{"compound": "In2Al2AsSb3", "space_group": "P1", "system": "neutral vacancy on the Al sublattice (next to 2 As and 2 Sb), 32-atom cell", "method": "hybrid DFT (HSE06)", "calculated largest spacing between adjacent energy levels near the Fermi level [eV]": 1.052, "calculated HOMO-LUMO gap [eV]": 0.000}